compound, system, theory, remark, result
Ga2O3 (amorphous), "reaction Ga-O + HCl → Ga-Cl + H-O of one molecule with one Ga-O bond, local geometry of one bond selected for a low transition state: length 1.84 Å, Ga–O–Ga angles involving it 94° and 118°, 4 O nearest neighbours at the attacked Ga, 3 Ga at the leaving O", PBE0-D3(BJ) on r²SCAN+rVV10 geometries, a learned potential made the glass, computed Γ-point band gap of the cell before the molecule is introduced 4.58 eV
MgAl2O4 (amorphous), "reaction Al-O + HF → Al-F + H-O of one molecule with one Al-O bond, one reaction site chosen for a low transition state: 1.76 Å bond, attacked Al 4-fold coordinated by O, leaving O linked to 2 Al and 1 Mg, making angles of 109° and 151° with the bond", PBE0-D3(BJ) on r²SCAN+rVV10 geometries, a learned potential made the glass; the attacked bond doesn't fully break, "computed Eg (supercell, Γ, product state) 6.08 eV"
amorphous SiBCN with 8% H (modelled as Si28B24N54C8H10), "reaction B-C + CH3OH → B-OCH3 + H-C of one molecule with one B-C bond, at one 1.42 Å bond picked for a low product, with the attacked B bonded to 1 N and 1 C, and the leaving C to 1 B and 2 Si at angles of 117° and 125° to the bond", PBE0-D3(BJ) on r²SCAN+rVV10 geometries, the glass is a bond-switching model; this glass's gap and easiest reactions may be those of defects, computed Γ-point band gap of the cell before the molecule is introduced 4.09 eV
As2Se3 (amorphous), "reaction Se-Se + HCl → Se-Cl + H-Se of one molecule with one Se-Se bond, at one 2.35 Å bond picked for a low transition state and for a low product, with the attacked Se bonded to 1 Se and 1 As, and the leaving Se to 1 Se and 1 As at an angle of 92° to the bond", r²SCAN+rVV10, a learned potential made the glass, "computed Γ-point band gap of the cell before the molecule is introduced 1.40 eV; computed supercell band gap at Γ with the unreacted molecule nearby 1.38 eV; computed Eg (supercell, Γ, product state) 1.34 eV"
"SiOCN (amorphous, 11 at% H, model formula Si40O40N18C10H14)", "reaction Si-O + CH3OH → Si-OCH3 + H-O of one molecule with one Si-O bond, representative scissile bond of 1.6 Å, attacked Si center bearing 3 O and 1 C, departing O 2-fold coordinated by Si with a bond angle of 120°", PBE0-D3(BJ) on r²SCAN+rVV10 geometries, the glass is a bond-switching model; the attacked bond doesn't fully break; a higher saddle may lie on the way, computed supercell bandgap at the Γ point in the transition state 6.34 eV
GeSe (amorphous), "reaction Ge-Se + H2 → Ge-H + H-Se of one molecule with one Ge-Se bond, one site chosen for a low TS energy: bond length 2.48 Å, Ge under attack bound to 2 Se and 2 Ge, departing Se bound to 2 Ge, ∠Ge–Se–Ge = 86°", r²SCAN+rVV10, a learned potential made the glass, "computed Γ-point band gap of the cell before the molecule is introduced 0.90 eV; computed supercell band gap at Γ with the unreacted molecule nearby 0.92 eV; computed supercell bandgap at the Γ point in the transition state 1.01 eV; computed Eg (supercell, Γ, product state) 0.92 eV"
methylated silica glass (SiCOH) with equal numbers of methyl groups and Si atoms (simulation cell Si22C22O33H66), "reaction Si-O + CH3OH → Si-OCH3 + H-O of one molecule with one Si-O bond, representative scissile bond of 1.62 Å, attacked Si center bearing 3 O and 1 C, departing O 2-fold coordinated by Si with a bond angle of 132°", PBE0-D3(BJ) on r²SCAN+rVV10 geometries, the glass is a bond-switching model, "computed Γ-point band gap of the cell before the molecule is introduced 7.66 eV; computed supercell band gap at Γ with the unreacted molecule nearby 7.62 eV; computed supercell bandgap at the Γ point in the transition state 7.54 eV; computed Eg (supercell, Γ, product state) 7.74 eV"
MgSiO3 (amorphous), "reaction Si-O + H2 → Si-H + H-O of one molecule with one Si-O bond, reaction at Si in 4-fold O coordination, cleaving a representative 1.68 Å bond to O that is linked to 2 Si and 1 Mg at 90° and 154° to the cleaved bond", PBE0-D3(BJ) on r²SCAN+rVV10 geometries, a learned potential made the glass, "computed Γ-point band gap of the cell before the molecule is introduced 6.18 eV; computed supercell band gap at Γ with the unreacted molecule nearby 6.32 eV; computed supercell bandgap at the Γ point in the transition state 6.27 eV; computed Eg (supercell, Γ, product state) 6.28 eV"